| crystal | symmetry | case | functional | static relative permittivity |
|---|---|---|---|---|
| CsScCdCl₆ | P312 | - | DFT (PBEsol) | 7.1 |
| RbPbIrH₆ | P3m1 | - | DFT (PBEsol) | 20.0 |
| Ba₄H₄ICl₃ | I4mm | - | r2SCAN meta-GGA | 10.2 |
| YTlSe2 | P63/mmc | -2% biaxial strain in the (0001) plane | DFT (PBEsol) | 22.0 |
| RbLaIn₂Cl₆ | R3 | - | DFT (PBEsol) | 12.1 |
| CsCaInBr₂Cl₄ | C2 | - | r2SCAN meta-GGA | 5.8 |
| zirconium molybdate | C2/c | +2% uniaxial strain along [100] | r2SCAN meta-GGA | 14.1 |
| CuPS₃ | P4₂/mnm | +2.4% uniaxial strain along [001] | r2SCAN+D4 | 8.7 |